Computed values

Q: What does r²SCAN+rVV10 give for the band of the antisymmetric Si-Cl stretch of Cl bonded to Si (one mode per cell) at the reacting site after the step O-H* + SiHCl3 → O-SiHCl2* + HCl on amorphous SiO2 slab bearing 4.1 OH per square nanometer of surface (1.5 nm² supercell) (remark: such values missed their lab check in r2SCAN+rVV10; one small patch, and a learned potential made the glass; the product may have lower forms)?
A: The harmonic wavenumber is 579 cm-1 and the harmonic wavenumber with D in place of H is 545 cm-1.

Q: What does r²SCAN+rVV10 give for a gain peak (mostly the symmetric Ge-H stretch of GeH3 bonded to Ge) in the infrared difference spectrum (after less before, reacting groups only, field normal to the surface, 20 cm-1 line width) of the step GeH4(g) + Cl* → GeH3* + HCl(g) (at a surface Ge atom next to Si) on Cl:Si(001)-2×1 (2.4 nm² supercell) (remark: the product may have lower forms)?
A: The harmonic wavenumber is 2157 cm-1.

Task: estimate the DFT-PBEsol result for the band of the in-plane vibration of H bonded to three Ru (the lower in wavenumber of 2 such; one mode per cell) at the reacting site before the step Et* + H* → C2H6 (earlier: C2H6 dissociates at a bond to H) on uncovered (0001) face of ruthenium (1.0 nm² supercell) (remark: such values missed their lab check in r2SCAN+rVV10).
Answer: harmonic wavenumber 807 cm-1

Task: estimate the r²SCAN+rVV10 result for the band of the skeletal bend at Al bonded to six O (mixed with the Al-O stretch of OH bonded to two Al and Mo; Al-O stretch of O bonded to two Al and Mo; one mode per cell) at the reacting site after the step O-H* + O-MoF5* → (O)2MoF4* + HF (earlier: MoF6 binds at O-H and loses F as HF) on hydroxylated α-Al2O3(0001) slab bearing 15.3 bridging OH per square nanometer of surface (1.4 nm² supercell) (remark: such values missed their lab check in r2SCAN+rVV10; the product may have lower forms; less sure, as it couples to atoms that were held).
Answer: harmonic wavenumber 646 cm-1

Q: What does RPBE at r²SCAN's lattice give for the carbon-hydrogen pair (C_O–H_i) in m-hafnium(IV) oxide (charge +1, at a 3-fold site of O, C1 symmetry, local vibrational mode: the 3rd highest of 3, an asymmetric O-C-Hf stretch) (remark: its lab check passed, but had no case like this; may lie within the host's longitudinal optical band)?
A: The harmonic wavenumber is 835 cm-1.

Q: What does r²SCAN+rVV10 give for the band of the Si-H stretch of SiH bonded to three Ge (one mode per cell) at the reacting site before the step Si-H* + SiMe3(NMe2) → Si-SiMe3* + HNMe2 on Si0.5Ge0.5(100)-(2×1), with one H on each dimer atom (1.2 nm² cell) (remark: one random arrangement of the alloy)?
A: The harmonic wavenumber is 2159 cm-1, the anharmonic wavenumber (Morse estimate) is 2077 cm-1 and the harmonic wavenumber with D in place of H is 1553 cm-1.

Q: What does DFT-PBEsol give for the band of the Si-N stretch of NH2 bonded to Si (mixed with the motion of the slab's own bonds; one mode per cell) at the reacting site after the step N-H* + HfCp(NMe2)3 → N-Hf(C5H5)(NMe2)2* + HNMe2 on β-Si3N4(0001) surface terminated with 6.0 NH2 and 6.0 NH per nm² (1.5 nm² supercell) (remark: such values missed their lab check in r2SCAN+rVV10; the product may have lower forms)?
A: The harmonic wavenumber is 842 cm-1.

Q: What does PBEsol at r²SCAN's lattice give for nitrogen incorporated on the oxygen sublattice (N_O) in indium gallium zinc oxide [P2/m] (Ga and Zn ordered in rows, charge -1, Cs symmetry, local vibrational mode: the highest of 2) (remark: its lab check passed, but had no case like this)?
A: The harmonic wavenumber is 735 cm-1.

Task: estimate the DFT-PBEsol result for the band of the symmetric Hf-N stretch of N bonded to two C and Hf (mixed with the rock of CH3 bonded to N; one mode per cell) at the reacting site after the step Ge-H* + Hf(NMe2)4 → Ge-Hf(NMe2)3* + HNMe2 on Ge(100)-(2×1), with one H on each dimer atom (1.3 nm² cell) (remark: the product may have lower forms).
Answer: harmonic wavenumber 524 cm-1

Task: estimate the HSE06 at r²SCAN's lattice result for the germanium-nitrogen pair (Ge_Ga–N_i) in gallium mononitride (charge 0, Cs symmetry, local vibrational mode: the highest of 5, mainly a stretch of N-N).
Answer: harmonic wavenumber 1165 cm-1

Task: estimate the DFT-PBEsol result for the band of the O-H stretch of OH bonded to two Zr (the higher in wavenumber of 2 such; one mode per cell) at the reacting site after the step O-H* + MoO2Cl2 → O-MoO2Cl* + HCl on hydroxylated (-111) face of monoclinic-phase ZrO2 with bridge-bonded OH at an areal density of 4.5 nm⁻² (1.3 nm² supercell) (remark: such values missed their lab check in r2SCAN+rVV10; the product may have lower forms).
Answer: harmonic wavenumber 3743 cm-1

Q: What does HSE06 at r²SCAN's lattice give for the boron-carbon pair (B_Si–C_i) in 4H-carborundum [P6_3mc] (4H polytype, charge -1, Cs symmetry, local vibrational mode: the highest of 3, shared by the defect's B and C)?
A: The harmonic wavenumber is 1322 cm-1.